Calculated properties

compound; symmetry; case; functional; defect formation energy [eV]
Ru₂LaAs₂; I4/mmm, tetragonal; La_Ru⁰, 25-atom cell, from the pure elements; r²SCAN; 1.98